Computed values

formula  space group  theory  Fermi energy range ΔEF between the two doping limits [eV]
Li3YN2  Ia-3  derived from HSE06, and from the study of doping limits (r2SCAN, against HSE06's band edges)  1.95
Li2 S2 Se2 Sn1 Zn1  Pc  derived from HSE06, and from the study of doping limits (r2SCAN, against HSE06's band edges)  1.19